DFT results

lanthanum-doped wurtzite GaN (8.33% of cation sites), (0001) film, εxx = εyy = -1%, single SQS cell (Ga₄₄La₄N₄₈), single ferroelectric domain by r²SCAN (remark: not checked against measurements) → e33 piezoelectric coefficient 0.73 C/m², e31 piezoelectric coefficient -0.54 C/m², e15 piezoelectric coefficient -0.41 C/m², effective piezoelectric stress coefficient e31,f of a clamped film -0.76 C/m²
polar orthorhombic (Pca21) ZrO₂ with C on 6.25% of the cation sites, unstressed, one Zr₃₀C₂O₆₄ special quasi-random structure, single-domain, long axis labelled 1, positive 3 along the polarization relative to the fluorite parent phase by r²SCAN (remark: not checked against measurements) → e33 piezoelectric coefficient -0.75 C/m², e31 piezoelectric coefficient -1.54 C/m², e32 piezoelectric coefficient -1.37 C/m², e15 piezoelectric coefficient -0.24 C/m², e24 piezoelectric coefficient 0.56 C/m²
wurtzite ZnO with 16.7% Li and 16.7% B on the cation sublattice, cell and ions relaxed to zero stress, one Zn₃₂Li₈B₈O₄₈ SQS cell, single ferroelectric domain by HSE (remark: not checked against measurements) → e33 piezoelectric coefficient 1.05 C/m², e31 piezoelectric coefficient -0.40 C/m², e15 piezoelectric coefficient -0.30 C/m², effective piezoelectric stress coefficient e31,f of a clamped film -0.88 C/m²
lanthanum-doped wurtzite AlN (25% of cation sites), cell and ions relaxed to zero stress, one Al₃₆La₁₂N₄₈ SQS cell, single ferroelectric domain by r²SCAN (remark: not checked against measurements) → e33 piezoelectric coefficient 1.06 C/m², e31 piezoelectric coefficient -0.67 C/m², e15 piezoelectric coefficient -0.59 C/m², effective piezoelectric stress coefficient e31,f of a clamped film -1.06 C/m²
gadolinium-doped wurtzite GaN (33.3% of cation sites), (0001) film, εxx = εyy = 0%, single SQS cell (Ga₃₂Gd₁₆N₄₈), single ferroelectric domain by LDA (remark: not checked against measurements) → e33 piezoelectric coefficient 1.69 C/m², e31 piezoelectric coefficient -0.70 C/m², e15 piezoelectric coefficient -0.38 C/m², effective piezoelectric stress coefficient e31,f of a clamped film -1.61 C/m²
polar orthorhombic (Pca21) Hf0.5Zr0.5O2 with Ti on 6.25% of the cation sites, (001) film at -2% biaxial strain, one quasi-random Hf15Zr15Ti2O64 cell, single domain, axis 1 the long one and 3 along the polarization as counted from fluorite by LDA (remark: not checked against measurements) → e33 piezoelectric coefficient -0.99 C/m², e31 piezoelectric coefficient -0.81 C/m², e32 piezoelectric coefficient -1.71 C/m², e15 piezoelectric coefficient -0.04 C/m², e24 piezoelectric coefficient 0.95 C/m²
w-GaN with 25% Sc on the cation sublattice, ordered as complete columns parallel to c, single-domain configuration, supercell of Ga₃₆Sc₁₂N₄₈, σij = 0 for all components by HSE (remark: not checked against measurements) → e33 piezoelectric coefficient 1.35 C/m², e31 piezoelectric coefficient -0.47 C/m², e15 piezoelectric coefficient -0.27 C/m², effective piezoelectric stress coefficient e31,f of a clamped film -1.01 C/m²
orthorhombic (oIII, Pca2_1) HfO₂ with 1.56% of its oxygen sites left vacant without charge compensation, Hf₃₂O₆₃ cell, single-domain (001) film at 0% equibiaxial strain, index 1 for the long axis and 3 for the direction of polarization with respect to fluorite by LDA (remark: not checked against measurements) → e33 piezoelectric coefficient -1.60 C/m², e31 piezoelectric coefficient -1.20 C/m², e32 piezoelectric coefficient -1.35 C/m², e15 piezoelectric coefficient -0.15 C/m², e24 piezoelectric coefficient 0.71 C/m²